Computed values

formula; symmetry; theory; result
orthorhombic N1 Ti3 Zn1; Cmcm; r²SCAN; "one-dimensional rms displacement of Ti atoms at 0 K 0.040 Å; one-dimensional rms displacement of Zn atoms at 0 K 0.042 Å; one-dimensional rms displacement of N atoms at 0 K 0.050 Å"
monoclinic BaI2·2H2O; C2/c; r²SCAN; "one-dimensional rms displacement of Ba atoms at 0 K 0.046 Å; one-dimensional rms displacement of O atoms at 0 K 0.077 Å; one-dimensional rms displacement of H atoms at 0 K 0.156 Å; one-dimensional rms displacement of I atoms at 0 K 0.049 Å"
monoclinic Ca1 F8 La2; C2/m; r²SCAN; "one-dimensional rms displacement of Ca atoms at 0 K 0.049 Å; one-dimensional rms displacement of La atoms at 0 K 0.034 Å; one-dimensional rms displacement of F atoms at 0 K 0.064 Å"
triclinic Na2 O7 Se2; P-1; r²SCAN; "one-dimensional rms displacement of Na atoms at 0 K 0.071 Å; one-dimensional rms displacement of Se atoms at 0 K 0.042 Å; one-dimensional rms displacement of O atoms at 0 K 0.068 Å"
Cu2Cd Laves phase; P63/mmc; r²SCAN; "one-dimensional rms displacement of Cu atoms at 0 K 0.046 Å; one-dimensional rms displacement of Cd atoms at 0 K 0.041 Å"
hexagonal Tl3BO3 (thallium(I) orthoborate); P63/m; r²SCAN; "one-dimensional rms displacement of Tl atoms at 0 K 0.042 Å; one-dimensional rms displacement of B atoms at 0 K 0.058 Å; one-dimensional rms displacement of O atoms at 0 K 0.070 Å"
monoclinic Ba3 Ir1 O6 Zn1; C2/c; r²SCAN; "one-dimensional rms displacement of Ba atoms at 0 K 0.036 Å; one-dimensional rms displacement of Zn atoms at 0 K 0.050 Å; one-dimensional rms displacement of Ir atoms at 0 K 0.027 Å; one-dimensional rms displacement of O atoms at 0 K 0.060 Å"
hexagonal B1 Ca3 O3 Sb1; P63/mmc; r²SCAN; "one-dimensional rms displacement of Ca atoms at 0 K 0.050 Å; one-dimensional rms displacement of Sb atoms at 0 K 0.039 Å; one-dimensional rms displacement of B atoms at 0 K 0.053 Å; one-dimensional rms displacement of O atoms at 0 K 0.061 Å"
hexagonal Be1 La3 S7 Sc1; P63; r²SCAN; "one-dimensional rms displacement of La atoms at 0 K 0.038 Å; one-dimensional rms displacement of Be atoms at 0 K 0.070 Å; one-dimensional rms displacement of Sc atoms at 0 K 0.046 Å; one-dimensional rms displacement of S atoms at 0 K 0.052 Å"
trigonal F6 Pt1 Zn1; P-31c; r²SCAN; "one-dimensional rms displacement of Zn atoms at 0 K 0.042 Å; one-dimensional rms displacement of Pt atoms at 0 K 0.029 Å; one-dimensional rms displacement of F atoms at 0 K 0.061 Å"
tetragonal ordered MgSe0.5S0.5; P-4m2; r²SCAN; "one-dimensional rms displacement of Mg atoms at 0 K 0.060 Å; one-dimensional rms displacement of Se atoms at 0 K 0.046 Å; one-dimensional rms displacement of S atoms at 0 K 0.055 Å"
orthorhombic N1 O6 Te1 Y1; Cmce; r²SCAN+rVV10; "one-dimensional rms displacement of Y atoms at 0 K 0.038 Å; one-dimensional rms displacement of N atoms at 0 K 0.059 Å; one-dimensional rms displacement of Te atoms at 0 K 0.033 Å; one-dimensional rms displacement of O atoms at 0 K 0.069 Å"